compound	symmetry	system	theory	remark	result
Si3Ge (P-4m2) with As on 12.5% of the Ge sites (1.5×10²¹ cm⁻³)	-	ordered alloy, periodic array of neutral dopants, at the undoped r2SCAN lattice, no spin-orbit coupling	HSE06 on r²SCAN geometries	not checked against measurements	energy of the conduction valley at 0.33 of the way from Γ to Z relative to the band edge (undoped host) 0.180 eV; change on doping in the energy of the conduction valley at 0.33 of the way from Γ to Z relative to the band edge 0.125 eV
AlN	-	Au_i center	r²SCAN with HSE06 band edges	a lower state may be missing; spin-orbit coupling matters here, and is left out; less sure for a partly filled d or f shell; a charge may not be stable; the host's gap may be too narrow	(+1/0) charge transition level above the VBM 4.23 eV; donor ionization energy (+1/0) 1.37 eV; acceptor ionization energy (0/-1) 4.27 eV; (0/-1) charge transition level below the CBM 1.32 eV
CoSi	P2_13	Fe_Si center	DFT (r2SCAN)	not checked against measurements	formation energy relative to the most stable Fe site in the extreme Co-rich limit, where a native defect has zero formation energy 0.00 eV; formation energy relative to the most stable Fe site in the extreme Si-rich limit, where a native defect has zero formation energy 2.52 eV; defect formation energy relative to the lowest-energy Fe site, with chemical potentials halfway between their extremes 0.84 eV
gaseous BCl2(NH3)	-	name: amminedichloroboron	ωB97X-D3(BJ)	-	Hirshfeld charge on B -0.05 e; Hirshfeld net atomic charge on each chlorine -0.18 e; ammine ligand charge (Hirshfeld) 0.41 e; B Hirshfeld spin population 0.67; Hirshfeld spin population per Cl atom 0.11; Hirshfeld ρ_spin(NH3) 0.11
isolated system of one neutral helium atom and one neutral molybdenum atom	-	lowest state found, referenced to the free atoms	scalar-relativistic PBE0	not checked against measurements	E_int at R = 0.3 Å 763.1 eV; E_int at R = 0.35 Å 544.6 eV; E_int at R = 0.4 Å 393.8 eV; E_int at R = 0.45 Å 287.7 eV; E_int at R = 0.5 Å 212.8 eV; E_int at R = 0.6 Å 121.6 eV
cubic rocksalt (B1) GaN with 25% lutetium substitution on the cation sublattice	-	0 GPa, Ga36Lu12N48 quasirandom supercell, single configuration	r²SCAN+rVV10	this method missed its lab check	energy relative to the wurtzite phase 522.9 meV per formula unit
near-interfacial V_O in model 2 of an amorphous SiO2/InGaZnO4 bilayer, both layers amorphous	-	z = 0.5 Å into a-InGaZnO4 (z = 0 at interface 2), bonding neighbors: 2 In, 1 Si	hybrid DFT (HSE06)	one site in one model; shallow levels aren't counted; the defect moves or rebonds away from this site; a lower structure may be missing	charge state stable throughout the band gap of amorphous InGaZnO4 2 e
In-Ga-Zn oxide (amorphous, 5:1:6 metal atomic ratio)	-	Zn atom (bonded to 4 O at 1.90 to 2.06 Å) (the higher in coupling of 2 such), no defects, quench #2	HSE06 on r²SCAN geometries	such values missed their lab check; a learned potential made the glass	⁶⁷Zn NQCC (C_Q) 21.8 MHz
pristine (-111) facet of m-HfO2	-	Zr atom (bonded to 4 Cl, and to 2 O of the surface) of intact adsorbed ZrCl4, θ = 0.76 nm⁻²	r²SCAN ΔSCF on r²SCAN+rVV10 geometries	not checked against measurements; partly dissociated, with a bond stretched by over 18%; less sure for a transition metal in a compound	ΔEB(Zr 3d5/2) relative to Zr bound to 4 Cl in ZrCl4(g) -1.82 eV; initial-state term of ΔEB(Zr 3d5/2) relative to Zr attached to 4 Cl in ZrCl4 gas -0.53 eV; Zr 3d5/2 final-state shift (screening part only) vs. Zr bonded to 4 Cl in ZrCl4(g) -1.29 eV
Si0.5Ge0.5(100)-(2×1):H with one H per dimer atom	-	C atom (in C6H18HfN3; bonded to 3 H and N; one of 6 alike) of the adsorbed product of the step Si-H* + Hf(NMe2)4 → Si-Hf(NMe2)3* + HNMe2, θ = 0.82 nm⁻²	HSE06 ΔSCF on r²SCAN+rVV10 geometries	its lab check passed, but had no case like this; one random arrangement of the alloy; the product may have lower forms	EB(C 1s) (adsorbate-free surface E_vac = 0, calibrated to one experimental line) 290.81 eV
zinc blende AlN with Cr on 50% of the cation sites	-	stress-free, one quasi-random Al24Cr24N48 cell	DFT (LDA)	the same calculation in HSE06 missed its lab check; an electronic state is unsure; a structure has almost no gap, so the k-mesh may be too coarse	computed band gap (counting any defect levels) 0.00 eV
aqueous Ge-O scission with OH⁻ as the etching species (GeCl3-OGeH3 cluster for GeO2)	-	3 additional explicit H₂O, etchant at 1 mol L⁻¹, associative reaction path	LC-ωPBE-D3(BJ)/SMD//B3LYP-D4	this method missed its lab check	largest free energy barrier at 25 °C measured from the reactants or any preceding minimum 50.1 kJ mol⁻¹; log10 of the pseudo-first-order Eyring rate constant per bond in s⁻¹ at 25 °C and 1 mol/L etchant 4.0
initially bare Cu(111), then modified (added F: 4.6 per nm²)	-	recoil ejection of F from the surface, kick along the outward normal to the F atom, which has 3 F-Cu bonds to the surface and is outermost, 0.66 nm² cell at 0 K, one trajectory after a recoil of 4.279 eV	r²SCAN molecular dynamics	the fragment may still share charge with the slab where its flight was stopped	surface-normal KE of F (t = 8.35 fs) 3.53 eV; surface-normal KE of F (t = 18.13 fs) 2.36 eV; surface-normal KE of F (t = 28.1 fs) 1.58 eV; surface-normal KE of F (t = 42.79 fs) 1.10 eV
gaseous Hthd	-	name: 2,2,6,6-tetramethyl-3,5-heptanedione (enol)	B2GP-PLYP-D3(BJ)//ωB97X-D3(BJ)	not checked against measurements; more diffuse functions might bind the anion more; the ion is at best metastable	vertical detachment energy (VDE) of the anion 0.09 eV
gas-phase formation of Rh(CH2CHCH2)2(C2H5) and Al(CH2CHCH2)(C2H5)2 from Rh(CH2CHCH2)3 and Al(C2H5)3 via ligand exchange	-	-	PW6B95-D3(BJ) on a saddle from the learned potential OrbMol-v2	not checked against measurements; DFT didn't confirm this saddle	saddle-point electronic energy relative to the reactant asymptote on the singlet PES (step 2 of 2) 20.0 kJ mol⁻¹
an O vacancy with added N near the interface of amorphous HfO2 on amorphous In3GaZn2O8	-	0.5 Å into the amorphous In3GaZn2O8 from interface 1	DFT (r2SCAN)	one site in one model; a lower structure may be missing; not checked against measurements	defect passivation energy, N2 molecule reference, mid-gap Fermi level of amorphous In3GaZn2O8 (negative = energy released) 1.61 eV; reaction energy for passivating the defect with NH3 and liberating 3/2 H2, Fermi level at the middle of the amorphous In3GaZn2O8 band gap (exothermic negative) 2.60 eV
*CH2 → *CH + *H over Ru(0001)	-	-	r²SCAN+rVV10//rev-vdW-DF2	not checked against measurements	reaction energy with each species adsorbed separately -0.65 eV
monolayer MoS2 with Cl_S substitutions at a density of 2.9 nm⁻²	-	reaction S(surface) + HCl(g) + 1/2 H2(g) → Cl(surface) + H2S(g), simulation cell with a 1.40 nm² cross-section parallel to the surface	RPBE//r²SCAN+rVV10	not checked against measurements	integral reaction energy at this coverage, averaged from zero coverage 1.75 eV; average ΔE of reaction over the coverage range from 1.4 per nm² to the present coverage 1.67 eV
amorphous MoO3, OH coverage 4.1 nm⁻² (native MoOx model)	-	reaction Mo(NtBu)2(NMe2)2 → Mo(NtBu)2(NMe2)* + NMe2* (Mo(NtBu)2(NMe2)2 = bis(tert-butylimido)bis(dimethylamido)molybdenum), cell footprint 1.46 nm²	rev-vdW-DF2//r²SCAN+rVV10	r2SCAN+rVV10 missed its lab check on barriers; an electron probably moves on adsorption; from a constrained structure, not a true saddle; one patch of a glass that a learned potential made; the adsorbed molecule is an ion	activation barrier from the adsorbed state 0.59 eV
gas-phase dissociation Ta(vinyl)Cl4 → TaCl4 + C2H3	-	-	PBE0-D3(BJ)//ωB97X-D3(BJ)	not checked against measurements	D_0 2.69 eV
reaction CH3OH* + Cl* → CH3O* + HCl* on the Ir(111) surface	-	-	rev-vdW-DF2	this method missed its lab check	activation barrier with respect to the separately adsorbed reactants 1.37 eV
splitting of a free ReO3Cl molecule into neutral ReO3 and Cl fragments	-	-	B2GP-PLYP-D3(BJ)//ωB97X-D3(BJ)	not checked against measurements	D_0 4.36 eV
amorphous In-Zn-O with In:Zn = 1:3	-	O atom (neighbours Zn at 1.94 Å (which has 4 O), Zn at 1.97 Å (4 O), Zn at 2.00 Å (4 O), In at 2.21 Å (4 O); 2.72 Å from the defect) at an O vacancy (charge +1; the missing O was bonded to 2 In and 2 Zn; nearest metals In at 1.8 Å, Zn at 2.3 Å, In at 2.6 Å, Zn at 3.2 Å and Zn at 3.3 Å)	LAK on r²SCAN geometries	not checked against measurements; a learned potential made the glass; it may ionize in a larger cell; this form is never the stable one in HSE06	A_iso(¹⁷O) -61.5 MHz; ¹⁷O hyperfine principal value (smallest in magnitude) -50.4 MHz; oxygen-17 principal hyperfine parameter A of intermediate magnitude -50.8 MHz; oxygen-17 principal hyperfine parameter A of largest magnitude -83.4 MHz
HF2⁻-induced splitting of the Si–N bond of the water-solvated silicon nitride cluster Si(NHSiH3)3-NH2	-	3 additional explicit H₂O, etchant at 1 mol L⁻¹, associative reaction path	LC-ωPBE-D3(BJ)/SMD//B3LYP-D4	this method missed its lab check; the change with temperature is unreliable; ωB97M-V's Si-N barriers are far below those from measured etch rates	log10 of the pseudo-first-order Eyring rate constant per bond in s⁻¹ at 80 °C and 1 mol/L etchant 5.2
isolated system of one neutral oxygen atom and one neutral strontium atom	-	lowest state found, referenced to the free atoms	scalar-relativistic CCSD(T)	not checked against measurements	E_int at R = 0.15 Å 10078.0 eV; E_int at R = 0.2 Å 5886.1 eV; E_int at R = 0.25 Å 3780.3 eV; E_int at R = 0.3 Å 2496.4 eV; E_int at R = 0.35 Å 1701.5 eV; E_int at R = 0.4 Å 1197.4 eV
gas-phase reaction SeMe(NHtBu) → SeMe + NHtBu	-	-	CCSD(T)//PBE0-D3(BJ)	not checked against measurements	bond dissociation energy at 298 K (as an enthalpy) 228.4 kJ mol⁻¹
the gas-phase reaction HfCl4 + Si(OH)(CH3)(OSiH3)2 → Hf(OSi(CH3)(OSiH3)2)Cl3 + HCl	-	second reactant: a molecular model of a silanol beside a methyl; surface modeled: a low-k organosilicate	ωB97M-V//ωB97X-D3(BJ)	not checked against measurements; the saddle lies below the separated products; another of the model's groups binds in the highest saddle, which may lie too low	activation enthalpy ΔH‡ at 298 K for the singlet pathway from isolated reactants -33.3 kJ mol⁻¹
gas-phase dissociative electron attachment e⁻ + InMe2(OMe) → InMe(OMe) + CH3⁻	-	-	r²SCAN-D4//ωB97X-D3(BJ)	not checked against measurements	thermochemical threshold at 0 K 2.46 eV
Pca2₁ HfO2 with 6.25% Y on cation sites, compensated by vacancies on 1.56% of O sites	-	coherently strained (001) film, -3% biaxial, disorder represented by one Hf30Y2O63 quasirandom cell, single ferroelectric domain, 1-axis long, 3-axis parallel to the fluorite-referenced polarization	DFT (r2SCAN)	not checked against measurements; functionals disagree widely	effective thin-film piezoelectric coefficient d33,f (substrate-clamped, along the surface normal) -0.88 pm/V
a-InGaZnO4	-	Ga atom (bonded to 5 O and 1 H; to 5 O without the defect; 1.84 Å from the defect) at an O vacancy holding two H (charge 0; as two H on metals; the missing O was bonded to 1 In, 1 Ga and 1 Zn; nearest metals Ga at 1.8 Å, Zn at 2.2 Å, In at 2.3 Å, Zn at 2.8 Å and Ga at 3.6 Å)	DFT (r2SCAN)	not checked against measurements; a learned potential made the glass; includes a lasting rearrangement of the glass; with the core hole its sign may differ	Ga 1s binding energy shift without final-state effects, relative to the Ga average in the defect-free film 0.12 eV; initial-state Ga 1s core-level binding energy shift relative to the same atom in the defect-free structure -0.36 eV
Si(110) surface with all other surface sites capped by H	-	reaction Si2H6(g) → Si2H5* + H* (dissociative adsorption) at two bonded surface atoms (bare Si and bare Si), cell cross-section 1.25 nm² parallel to the surface	transition-state theory on rev-vdW-DF2//r²SCAN+rVV10	r2SCAN+rVV10 missed its lab check on barriers	log10 of the reaction rate per free site in s⁻¹ from the gas at 1 Torr and 400 °C 1.8; log10 of the reaction rate per free site in s⁻¹ from the gas at 1 Torr and 600 °C 1.8; log10 of the reaction rate per free site in s⁻¹ from the gas at 1 Torr and 800 °C 1.8; log10 of the reaction rate per free site in s⁻¹ from the gas at 1 Torr and 1000 °C 1.8; lg(k/s⁻¹), adsorbed state → TS, at 400 °C 9.6; lg(k/s⁻¹), adsorbed state → TS, at 600 °C 10.2
monoclinic HfO2(010) between TiN(001) electrodes with 3.7 more O per nm²	-	Ti atom (bonded to 2 O at 1.88 to 2.03 Å and 5 N at 2.11 to 2.56 Å; bonded to the added O; 0.4 Å outside the electrode's outer plane) at interstitial O (1.7 Å into the monoclinic HfO2(010) from the electrode's outer plane) in a stack	LAK ΔSCF on r²SCAN geometries	atoms' shifts narrowly missed their lab check; one small model of the interface; includes a wider rearrangement of the stack	Ti 2p3/2 binding energy relative to the Fermi level, calibrated to one measured line 456.22 eV; Ti 2p core-level shift relative to the mean binding energy inside the defect-free electrode 1.39 eV